Computed values

Crystal & Space group & System & Theory & Remark & Result \\
\hline
cubic Mn12Os17 & I-43m, #217 & - & r2SCAN meta-GGA & - & total magnetic moment per atom 0.00 μB/atom \\
Gd3Y5O12 & P1 & - & r2SCAN meta-GGA & the magnetic order is undecided & total magnetic moment per atom 0.35 μB/atom \\
triclinic Cs2Li2TiO4 & P-1, #2 & - & HSE06 hybrid DFT & - & computed energy gap 5.70 eV \\
Sm2Pd4Ga3 & Cmce & - & r2SCAN meta-GGA & - & bulk resistivity at room temperature 93.1 μΩ-cm \\
rhombohedral Mo2O3 & R-3c, #167 & temperature: 300 & Boltzmann equation in PET-MAD, on a structure that the potential relaxed and DFT didn't & without scattering by electrons & κ_L along b at 300 K (BTE, MLIP) 24.26 W m⁻¹ K⁻¹; lattice contribution to the c-axis thermal conductivity at 300 K from Boltzmann transport theory with a machine learning potential (MLP) 25.58 W m⁻¹ K⁻¹ \\
tetragonal GdAgTe2 & P-421m, #113 & temperature: 300 & HSE06 hybrid DFT & without scattering by spins & lattice contribution to the thermal conductivity at 300 K, maximum over all directions (Boltzmann transport, HSE06) 1.02 W m⁻¹ K⁻¹; κ_L,avg (300 K, isotopically pure, BTE, HSE06) 1.02 W m⁻¹ K⁻¹; BTE-calculated a-axis lattice thermal conductivity κ_L at T = 300 K at the HSE06 level 1.02 W m⁻¹ K⁻¹; κ_lat along the b axis at 300 K from the phonon Boltzmann equation in HSE06 1.02 W m⁻¹ K⁻¹; HSE06 κ_ph(300 K) along the crystallographic c axis from the Peierls–Boltzmann equation 1.01 W m⁻¹ K⁻¹ \\
tetragonal Zr2Ir & I4/mcm, #140 & - & r²SCAN, for the best-conducting or the mean polarisation & above a zero of ε1 at 0.44 eV that is too damped to count & ħω_p of the lowest plasmon (most conductive polarisation or polarisation average) 15.54 eV \\
orthorhombic Cu2ZnSiS4 & Pmn21, #31 & - & Boltzmann equation in r²SCAN & - & off-diagonal share of the lattice thermal conductivity at 300 K from r2SCAN Boltzmann transport 2.07 %; r2SCAN Boltzmann-transport lattice thermal conductivity anisotropy (highest/lowest direction) at 300 K 1.30; minimum over directions of the r2SCAN lattice thermal conductivity (LTC) at 300 K 6.63 W m⁻¹ K⁻¹; mean relative phonon linewidth at 300 K (BTE, r2SCAN) 2.32 %; direction-averaged lattice contribution to the thermal conductivity at 300 K from Boltzmann transport theory at the r2SCAN level 7.71 W m⁻¹ K⁻¹ \\